Calculated properties

* CsMnFeCl$_{6}$ (P-31m, #162): PBEsol net magnetization 1.0 μB per atom
* Ba$_{4}$Au$_{2}$BiP (Pmmm, #47): r²SCAN VRH shear modulus G 20.30 GPa, Hill Young's modulus E$_{H}$ 51.42 GPa, Voigt-Reuss-Hill Poisson ratio ν$_{VRH}$ 0.266, polycrystalline longitudinal elastic wave velocity v$_{l}$ 2.939 km s⁻¹, isotropic aggregate V$_{S}$ 1.658 km s⁻¹